{"formula": "zinc-blende gallium arsenide", "case": "Ru-for-Ga substitution, net spin 0 μB at charge +1 and 1 μB at charge 0", "xc": "HISS", "remark": "such values missed their lab check", "lattice relaxation energy in charge state +1, starting from the relaxed structure of charge state 0 [eV]": 0.19, "Huang–Rhys factor S for relaxation in charge state +1 from the geometry of charge state 0": 12, "ħΩ (charge +1, +1/0 configuration coordinate) [meV]": 15, "lattice relaxation energy in charge state 0, starting from the relaxed structure of charge state +1 [eV]": 0.20, "Huang–Rhys factor S for relaxation in charge state 0 from the geometry of charge state +1": 13, "ħΩ (charge 0, +1/0 configuration coordinate) [meV]": 15}
{"formula": "the reaction SiHN(C(CH3)(NCH3))(CH3)* → SiN(C(CH3)(NCH3))(CH3)* + H* on Ni(111)", "xc": "harmonic transition-state theory on r²SCAN+rVV10//rev-vdW-DF2", "remark": "the same calculation in rev-vdW-DF2 missed its lab check on barriers", "log10 of the rate constant of the forward reaction in s⁻¹ at 200 °C": 8.6, "log10 of the rate constant of the forward reaction in s⁻¹ at 300 °C": 9.2, "log10 of the rate constant of the forward reaction in s⁻¹ at 400 °C": 9.7, "log10 kb (s⁻¹ per site, unit coverages) at 300 °C": 6.9}
{"formula": "otherwise clean GaN(10-10)", "case": "reaction Zn(C2H5)2(g) + NH2* → NH(ZnC2H5)* + C2H6(g) (exchange with a surface group; the two bonds swap partners) at a surface Ga atom, a neighbouring N bears H, 1.32 nm² cell", "xc": "r²SCAN+rVV10", "ΔE_ZPE of adsorption, prior to reaction [eV]": -0.01, "difference in zero-point energy between the separated products and the separated reactants (products minus reactants) [eV]": -0.01}
{"formula": "AlEt3 adsorbed on Si0.5Ge0.5(100)-(2×1), with one H on each dimer atom", "case": "coverage 0.82 per nm², reacted: split into AlC4H10 (on Ge) and C2H5 (on Si), 1 Al-C bond opened", "xc": "RPBE-D3//r²SCAN+rVV10", "remark": "not checked against measurements; one random arrangement of the alloy; counts from the monomer, though the vapour can be largely dimers; other products may be lower", "reactive chemisorption energy, gas-phase reference (negative = exothermic) [eV]": -0.90}
{"formula": "Al at the coincidence interface of Mo(110) with Ta-terminated WC-type TaN(0001)", "case": "one solute atom per 1.05 nm², matched at 15:14 surface cells, rotated by 0.4°, TaN strained by 1.4% and -0.7%", "xc": "DFT (r2SCAN)", "remark": "not checked against measurements; an idealized interface, with no sites tried inside the TaN", "segregation energy at the most stable site, relative to a substitutional site in bulk Mo (negative = favorable segregation) [eV]": -0.18}
{"formula": "AlN", "sg": "P63mc", "case": "recoiling Al atom, wurtzite structure, bonded to 4 N, 192-atom cell at 0 K, kicked about 3° off [11-20], 33° from pointing at a bonded neighbour, on a line that passes 0.2 Å from the Al atom 3.1 Å ahead", "xc": "r²SCAN molecular dynamics", "remark": "not checked against measurements; from the kinematics of one head-on collision with a free atom", "lowest H ion impact energy that can deliver the threshold recoil for any residual damage [eV]": 425, "lowest He ion impact energy that can deliver the threshold recoil for any residual damage [eV]": 131, "lowest B ion impact energy that can deliver the threshold recoil for any residual damage [eV]": 72.2, "lowest F ion impact energy that can deliver the threshold recoil for any residual damage [eV]": 60.8, "lowest Ar ion impact energy that can deliver the threshold recoil for any residual damage [eV]": 61.3, "lowest As ion impact energy that can deliver the threshold recoil for any residual damage [eV]": 75.8}
{"formula": "gaseous ZrCl2(OtBu)⁻", "case": "singlet, anion of: (tert-butoxo)dichlorozirconium", "xc": "ωB97X-D3(BJ)", "Hirshfeld charge q(Zr) [e]": 0.03, "Hirshfeld charge on each Cl atom [e]": -0.36, "net charge on the t-BuO group from Hirshfeld population analysis [e]": -0.32}
{"formula": "PtSi (platinum silicide)", "sg": "Pnma, No. 62", "case": "random substitution of silicon by platinum, 3.0 per 100 lattice sites, or 6% of the Si sites", "xc": "DFT-PBEsol", "remark": "the perfect host distorts too", "d_min(Si–Si) [angstrom]": 2.72, "minimum Si–Pt nearest-neighbor distance [angstrom]": 2.31, "d_min(Pt–Pt) [angstrom]": 2.63}
{"formula": "bixbyite indium oxide", "sg": "Ia-3, No. 206", "case": "Fe-for-In substitution, S6-symmetric In site, charge +2, 3 unpaired electrons, no free-carrier scattering, 1e20 defects/cm³", "xc": "HSE06 (partly with r²SCAN force constants) + T-matrix and Boltzmann transport", "remark": "the same calculation in r2SCAN missed its lab check on dopants that give free carriers; the defect's scattering is probably a little low; leaves out scattering by the defect's spin or reorientation; the change in the bonds probably reaches beyond the atoms calculated", "κL (300 K, defect IFC perturbation only) [W/m-K]": 11.6}
{"formula": "amorphous InGaZnO4 of low density (5.24 g/cm³)", "case": "O atom (bonded to 1 In and 3 Zn; 3.49 Å from the defect) at an O vacancy holding one H (charge -1; as H on metal; the missing O was bonded to 2 In and 2 Zn; nearest metals In at 1.5 Å, In at 2.1 Å, Zn at 2.5 Å, Zn at 2.6 Å and Ga at 3.9 Å)", "xc": "LAK on r²SCAN geometries", "remark": "such values missed their lab check; a learned potential made the glass; metals trap two of the electrons, and in HSE06 such forms are almost never as stable as charge +1", "nuclear quadrupole coupling constant C_Q of ¹⁷O [MHz]": 2.77}
{"formula": "O-covered Mo(110) (0.50 ML, threefold sites, 2×1)", "case": "C atom (in C9H17N2Zr; bonded to H, 2 C and Zr; one of 5 alike) of reacted ZrCp(NMe2)3 (split into C9H17N2Zr (on Mo and O) and C2H6N (on Mo)), coverage 0.89 per nm²", "xc": "r²SCAN ΔSCF on r²SCAN+rVV10 geometries", "remark": "its lab check passed, but had no case like this; other products may be lower", "binding energy Eb of the carbon 1s level with respect to the Fermi energy after calibration to one experimental line [eV]": 284.90}
{"formula": "amorphous HfO₂ bearing 6.7 OH groups per square nanometer", "case": "surface O atom (bonded to H and Hf, and to Hf of the adsorbate; accepting an H bond from O; 1.7 Å below the adsorbate-free surface's top heavy atom) beside the adsorbed product of the step O-H* + Hf(NMe2)4 → O-Hf(NMe2)3* + HNMe2, coverage 0.84 per nm²", "xc": "r²SCAN ΔSCF on r²SCAN+rVV10 geometries", "remark": "its lab check passed, but had no case like this; one small patch, and a learned potential made the glass; the product may have lower forms", "O 1s XPS binding energy referred to the vacuum level of the surface before adsorption and calibrated to a single measured peak [eV]": 536.29, "XPS chemical shift of O 1s from the substrate component [eV]": 1.94, "initial-state contribution to the O 1s core-level shift relative to the substrate peak [eV]": 1.05, "final-state component of the O 1s CLS (referenced to the substrate line) [eV]": 0.89}
{"formula": "SiO₂ (amorphous, free surface OH: 1.4 nm⁻²)", "case": "etch step (*O)3SiF + HF(g) → (*O)2SiF2 + *OH (HF breaking the Si-O back bond), at the Si that starts bonded to F at 1.58, O at 1.62, O at 1.64 and O at 1.66 Å, whose 1.66 Å bond breaks, 1.45 nm² cell", "xc": "HSE06-D3(BJ)//r²SCAN+rVV10", "remark": "r2SCAN+rVV10 missed its lab check on barriers; one patch of a glass that a learned potential made; one site of one small amorphous model; the surface is metastable, as it has a lower form", "reaction barrier measured from the adsorbed initial state [eV]": 0.87, "barrier height relative to the separated reactants [eV]": 0.46, "energy barrier for the reverse reaction [eV]": 2.34}
{"formula": "β-gallium oxide", "sg": "C2/m, No. 12", "case": "Mg-for-Ga substitution, charge +1, spin 1, on the Ga site with 6 O at a mean 2.00 Å, about C1 symmetry, nucleus: Mg with 6 O at 1.99 to 2.15 Å, part of the defect, 2.15 Å from the atom with the most spin", "xc": "DD-PBE0 on HSE06 geometries", "remark": "the isotropic part lacks core polarization", "²⁵Mg isotropic hyperfine coupling constant [MHz]": 1.59, "anisotropic ²⁵Mg hyperfine coupling constant b (A∥ = a + 2b) [MHz]": 0.12}
{"formula": "wurtzite zinc oxide", "case": "complex of a F-for-O substitution and a N-for-O substitution, charge +1, spin 1/2, about Cs symmetry, nucleus: O with 4 Zn at 1.92 to 1.99 Å, 3.24 Å from the atom with the most spin, mean of 2 alike", "xc": "r²SCAN on HSE06 geometries", "electric quadrupole interaction constant eQV_zz/h of O-17 [MHz]": -0.62, "Voronoi spin population of the atom [electrons]": 0.014}
{"formula": "gaseous CoBr2", "case": "name: cobalt dibromide", "xc": "ωB97M-V//ωB97X-D3(BJ)", "remark": "not checked against measurements; a ground state's spin is unsure", "adiabatic IE [eV]": 10.45}
{"formula": "amorphous In-Zn mixed oxide with a molar In-to-Zn ratio of 1:2", "case": "Zn atom (bonded to 4 O at 1.90 to 2.06 Å), defect-free, quenched sample 1", "xc": "LAK on r²SCAN geometries", "remark": "such values missed their lab check; a learned potential made the glass; the sign means little, as η is near 1", "⁶⁷Zn C_Q [MHz]": 20.2}
{"formula": "substitutional defect Cl_O in an unsupported SnO sheet one monolayer thick", "xc": "rev-vdW-DF2", "remark": "the same atoms are lower as another defect; a lower bound, as the guest's own compounds aren't counted; not checked against measurements", "defect formation energy in the neutral charge state, Sn-rich limit, Cl₂ gas as the Cl reservoir [eV]": 0.08, "defect formation energy in the neutral charge state, O-rich limit, Cl₂ gas as the Cl reservoir [eV]": 2.70}
{"formula": "gas-phase reaction Mo(NEt2)4 → Mo(NHEt)(NEt2)3 + C2H4", "xc": "transition-state theory on PBE0-D3(BJ)", "remark": "not checked against measurements", "log10 of the first-order rate coefficient at the high-pressure limit, in s⁻¹, at 200 °C": -16.4, "log10 of the first-order rate coefficient at the high-pressure limit, in s⁻¹, at 300 °C": -11.1, "log10 of the first-order rate coefficient at the high-pressure limit, in s⁻¹, at 400 °C": -7.3}
{"formula": "Si₄₀O₄₀N₁₈C₁₀H₁₄ model of amorphous SiOCN with 11 at.% hydrogen", "case": "one Xe atom, at one cell's bottleneck, in a ring of 9 Si, 6 N and 3 O atoms, centred 1.75 Å from the nearest atom of the undisturbed glass, closest contact Xe to H 2.48 Å", "xc": "r²SCAN+rVV10", "remark": "not checked against measurements; the glass is a bond-switching model", "percolation barrier for permeation through the glass, measured from the free gas [eV]": 2.40, "overall diffusion barrier along the optimal minimum-energy path (MEP) through the glass, referenced to the lowest-energy site [eV]": 2.76, "ZPVE contribution to the permeation energy barrier [eV]": 0.02}
{"formula": "Si-F bond cleavage in Si(SiH₃)₃-F (cluster model of halogen-etched Si) by aqueous OH⁻", "case": "4 further explicit waters, etchant at 1 mol/L, associative path", "xc": "ωB97M-V/SMD//B3LYP-D4", "remark": "this method missed its lab check", "electronic energy change on forming the reactant complex from the isolated reactants [kJ mol⁻¹]": -41.6, "electronic energy of the first transition structure (Si–O formation accompanied by H transfer) measured from the reactants at infinite separation [kJ mol⁻¹]": -41.3, "adduct-intermediate electronic energy measured from the reactants at infinite separation [kJ mol⁻¹]": -93.5, "second-step (Si–F bond scission) transition-state electronic energy relative to the reactants at infinite separation [kJ mol⁻¹]": -72.7, "product complex (PC) electronic energy relative to infinitely separated reactants [kJ mol⁻¹]": -97.3}
{"formula": "amorphous Al2O3 with 7.2 OH per nm²", "case": "reaction [C4H12NSi]* + Mo(PhEt)2 → [C4H12NSi]Mo(PhEt)* + PhEt (Mo(PhEt)2 = bis(ethylbenzene)molybdenum) at a full inhibitor layer of bis(dimethylamino)dimethylsilane (bound by SiMe2(NMe2)2 + H* → SiC4H12N* + C2H7N; 1.8 per nm²), less one molecule per cell,, 1.11 nm² cell", "xc": "optB88-vdW//r²SCAN+rVV10", "remark": "not checked against measurements; one patch of a glass that a learned potential made; the slab has a lower form", "energy of the separated products relative to the separated reactants [eV]": 1.58}
{"formula": "interstitial C at the coincidence interface of B20 CoSi(001) with two sheets of graphene", "case": "most stable site, one solute atom per 0.77 nm², matched at 4:15 surface cells, rotated by 15°, graphene strained by 0.8% and -3%", "xc": "r²SCAN+rVV10", "remark": "an idealized interface, with no sites tried inside the graphene; may not be fully relaxed; the host has moments that may be an artifact; the interface was relaxed in a higher electronic state", "shortest C-Si distance from the solute [angstrom]": 1.76, "shortest C-Co distance from the solute [angstrom]": 1.95, "QTAIM charge of the C solute [e]": -2.14, "Hirshfeld magnetic moment of the C solute [Bohr magnetons]": 0.02, "Voronoi cell volume of the C solute [Å3]": 10.7}
{"formula": "free-standing pristine h-BN monolayer with one Au adatom", "case": "where it lands", "xc": "r²SCAN+rVV10", "Bader charge on the Au atom [e]": -0.11, "local magnetic moment on the Au atom from Hirshfeld partitioning [Bohr magnetons]": 0.81, "total magnetic moment [Bohr magnetons]": 1, "nearest-neighbor Au–N distance [angstrom]": 2.39}